Computed values

crystal	space group	case	functional	cubic forces at classical thermal displacements percent of harmonic	four phonon percent of heat carrying phonons scattering	tunnelling percent of conductivity
chalcopyrite SnZnAs2	-	300 K	r2SCAN+rVV10	18	12	1
Mo2CuSbO8	C2/c	300 K	r2SCAN	16	10	28
Gd2Ba2Si4O13	C2/c	600 K	r2SCAN	20	12	32
double perovskite GdSr2SbO6	-	300 K	r2SCAN	14	10	12